| crystal | functional | remark | lg(k_cross/s⁻¹) for the barrier through the sheet (from the landing site, 25 °C) | log10 of the prefactor for crossing the barrier through the sheet in s⁻¹, from where it lands, 25 °C | lg(k_cross/s⁻¹) for the barrier through the sheet (from the landing site, 400 °C) | log10 of the prefactor for crossing the barrier through the sheet in s⁻¹, from where it lands, 400 °C |
|---|---|---|---|---|---|---|
| one H atom on free-standing graphene with a 21.8° tilt boundary of pentagons and heptagons | transition-state theory on r2SCAN+rVV10 | not checked against measurements; bonds of the sheet break open; the atom probably desorbs more easily than it passes; rough, by a factor of ten or more; no tunnelling | -36.1 | 14.3 | -8.5 | 13.8 |